Within RPA@r²SCAN, the Hf-Zr-Co-Ni compound HfZrCoNi in Amm2 is found to have a formation energy per atom of -0.36 eV per atom.
LiTlBr₂Cl₂ in P2₁/m (2/2 superlattice) was studied in HSE06+D3(BJ), where its average volume per atom equals 25.0 Å³ per atom.
Within PBEsol, Ba2AlGaSn2H2 in P3m1 (2 + 2 superlattice) (remark: doubtful) is found to have an electron band mass of 0.08 m₀.
Within HSE06, SrLaCo in Cmcm is found to have a mean density of states in a window of roughly ±0.4 eV centred on EF of 0.742 states/eV per atom.